Calculated properties

When N at a vacancy of Pt near Pt on Si's site in platinum silicide (space group Pnma) is calculated with r²SCAN (remark: not checked against measurements; the crystal distorts easily, so it may depend on the cell; may not be converged with the cell's size; may depend on the cell's size), the formation energy relative to that of off-center N on Si's site is -1.21 eV.